Simulation summary

compound, method, remark, Cahill minimum lattice thermal conductivity at room temperature [W/m-K], "κ_min (Cahill-Pohl, high-T limit) [W/m-K]", compressional wave velocity [km s⁻¹], transverse sound speed cT [km s⁻¹]
"a-Se-Ge-Sb-Si (23 at.% Ge, 18 at.% Sb and 18 at.% Si, balance Se)", r2SCAN+rVV10, a learned potential made the glass; its conductivities tend to be high, 0.35, 0.36, 2.82, 1.59
amorphous Ge17In12Ag5Te66, r2SCAN+rVV10, a learned potential made the glass; its conductivities tend to be high, 0.27, 0.27, 2.42, 1.29
amorphous tin gallium silicon oxide (Sn0.55Ga0.25Si0.2O1.875), r2SCAN+rVV10, a learned potential made the glass, 1.0, 1.2, 5.46, 2.90
"a-Si:H (42 at.% H, ρ = 1.881 g/cm³)", r2SCAN+rVV10, a learned potential made the glass, 1.0, 1.2, 6.10, 3.44